| Formula | Space group | Theory | Field gradient Vzz (Sb) [×10²¹ V/m²] | Field gradient's asymmetry (Sb) | Quadrupole coupling size (Sb) [MHz] | Highest NQR line (Sb) [MHz] | Field gradient Vzz (Se) [×10²¹ V/m²] | Field gradient's asymmetry (Se) |
|---|---|---|---|---|---|---|---|---|
| Pd₅Sb₂Se₂ | C2/m | DFT-r2SCAN | -5.98 | 0.88 | 78.5 | 21.2 | 9.04 | 0.62 |